First-principles data

Th2CeO6 (space group Immm), -0.8% uniaxial strain along [001] by r²SCAN => maximum first-shell bond length around cerium 2.395 Å
CeSi (space group Pnma), -3% uniaxial strain along [010] by GGA-PBE => maximum first-shell bond length around cerium 3.238 Å, mean ε_trans 0.778 %